We ran r²SCAN+rVV10 on Y3Th2P4 in #164 and found that its cell volume per atom is 24.9 A^3/atom.